Crystal & Symmetry & Method & Result \\
\hline
Y3O3Te & R-3 & r²SCAN shifted to the HSE06 gap & index of refraction at 589 nm for light polarized perpendicular to the c-axis 2.81; n$_c$(589 nm) 1.94 \\
C$_{14}$H$_{16}$N$_2$S & P$\bar{1}$ & r²SCAN+rVV10 shifted to the HSE06 gap & principal refractive index at 589 nm (axis inclined 60° to c) 1.71; refractive index n at 22° from [100] (λ = 589 nm) 1.77; refractive index at 589 nm in a direction 29° from the b axis 1.92 \\
K$_2$MgTe$_2$ & Ibam & r²SCAN+rVV10 shifted to the HSE06 gap & index of refraction along a at a wavelength of 589 nm 2.19; n$_b$(589 nm) 2.18; n$_c$(589 nm) 2.23 \\
YAgF$_4$ & Pnma & r²SCAN shifted to the HSE06 gap & index of refraction along a at a wavelength of 589 nm 1.65; n$_b$(589 nm) 1.65; n$_c$(589 nm) 1.64 \\
BaScSe$_2$F & P4/mmm & r²SCAN shifted to the HSE06 gap & index of refraction at 589 nm for light polarized perpendicular to the c-axis 2.92; n$_c$(589 nm) 2.19 \\
C8H6O2 & P21/c & r²SCAN+rVV10 shifted to the HSE06 gap & n$_b$(589 nm) 1.64; refractive index n at 8° from [100] (λ = 589 nm) 1.86; n (λ = 589 nm, E nearly ⊥ ab) 2.10 \\
Re2OF8 & C2/m & r²SCAN+rVV10 shifted to the HSE06 gap & n (λ = 589 nm, E nearly ⊥ ab) 2.44; n$_b$(589 nm) 1.88; refractive index n at 4° from [100] (λ = 589 nm) 2.05 \\
SrPbGeS4 & P21/m & r²SCAN+rVV10 shifted to the HSE06 gap & refractive index n at 4° from [100] (λ = 589 nm) 2.65; n$_b$(589 nm) 2.66; n (λ = 589 nm, E nearly ⊥ ab) 2.76 \\
Pb3Bi2Te2Se4 & R-3m & r²SCAN+rVV10 shifted to the HSE06 gap & index of refraction at 589 nm for light polarized perpendicular to the c-axis 6.51; n$_c$(589 nm) 5.65 \\
C13H8Cu2N2O5 & C2/c & r²SCAN+rVV10 shifted to the HSE06 gap & principal refractive index at 589 nm (axis inclined 35° to c) 1.74; n$_b$(589 nm) 1.79; refractive index n at 41° from [100] (λ = 589 nm) 1.96 \\
Re$_2$O$_5$(SO$_4$)$_2$ & Pba2 & r²SCAN+rVV10 shifted to the HSE06 gap & index of refraction along a at a wavelength of 589 nm 2.02; n$_b$(589 nm) 2.07; n$_c$(589 nm) 1.93 \\
K$_3$Ge(OH)S$_3$·H$_2$O & P$\bar{1}$ & r²SCAN shifted to the HSE06 gap & principal refractive index at 589 nm (axis close to the bc-plane normal) 1.77; principal refractive index at 589 nm (axis inclined 26° to c) 1.88; refractive index at 589 nm in a direction 28° from the b axis 1.90 \\